Calculated properties

Compound; Symmetry; System; Theory; Remark; Formation energy [eV per atom]
monoclinic As1 Ga1 P2 Se6; #4; -; SCAN; doubtful: it includes the strain energy of another functional's geometry; -0.1
CdMnTe2; P-4m2; -; MACE-MPA-0 (machine-learned potential); -; -0.3
rhombohedral Al1 Ga1 Se3; #161; -; GGA-PBEsol; doubtful: it includes the strain energy of another functional's geometry; -0.6
monoclinic O4 Ta1 V1; #4; -; SCAN; doubtful: it includes the strain energy of another functional's geometry; -2.9
rock-salt GeC; -; -; GGA-PBEsol; -; 1.1
monoclinic Al4 Eu1 Ni1; #11; -; PBE+U; -; -0.4
cubic Al7 Pd3; #229; -; LDA; -; -0.6
monoclinic Pt1 Te4 V1; #10; -; WC; doubtful: it includes the strain energy of another functional's geometry; -0.2
PbAs2Se2Te2; R-3m; -; rVV10; -; -0.2
tetragonal Co2 Ir1 Nb1; #123; -; r²SCAN; -; -0.2
orthorhombic Ca1 O6 Pb1 Sn2; #38; -; LAK; doubtful: it includes the strain energy of another functional's geometry; -2.1
InGaSbAs; I212121; -; SevenNet-0 (machine-learned potential); -; -0.2
cubic C8 Co5; #216; -; optB88-vdW; doubtful: it includes the strain energy of another functional's geometry; 1.1
monoclinic In2Ge2O7; -; -; MACE-MPA-0+D3(BJ) (machine-learned potential); -; -1.9
monoclinic Br6 Ir1 Ti1; #15; -; GGA-PBEsol; doubtful: it includes the strain energy of another functional's geometry; -1.0
tetragonal Bi4 Ca2 Hf1 Mn1; #115; -; RPBE; -; -0.3
L10 NiCu; -; -; revPBE; -; 0.1
wurtzite SiGe; -; -; GGA-PBE; doubtful: it includes the strain energy of another functional's geometry; 0.0
cubic Au1 Li2 Sb1; #216; -; PBE+D3(BJ); -; -0.6
monoclinic Mg2 O3 Zn1; #12; C2/m ordering, 50% unlike pairs; revTPSS; doubtful: it includes the strain energy of another functional's geometry; -2.3
hexagonal Ba2 Se3 Sn2 Te3; #187; -; GGA-PBEsol; -; -0.8
YScCo2Ga10; Pmmm; -; r²SCAN; doubtful: it includes the strain energy of another functional's geometry; -0.4
Pb2ZrHfO6; R3m; -; RPBE; -; -2.4
monoclinic Pt3 Re1 S6 Se2; #10; -; GGA-PBE; doubtful: it includes the strain energy of another functional's geometry; -0.2
monoclinic Se2 Te3 Zn5; #12; -; PET-OMAD-S (machine-learned potential); -; -0.3
In7NP6; Imm2; -; LDA; -; -0.2
PdAu; Imma; -; r²SCAN; -; -0.1
MgLaTiO4; I4mm; -; SevenNet-0 (machine-learned potential); -; -2.6
GeSb2S4; R3m; -; PW91; doubtful: it includes the strain energy of another functional's geometry; -0.2
tetragonal Al1 Mo2; #139; -; LAK; doubtful: it includes the strain energy of another functional's geometry; -0.2
CuAu-I-type MnIr; -; -; GGA-PBE; -; -0.3
TaCo6Ge6; P6/mmm; -; LDA; -; -0.3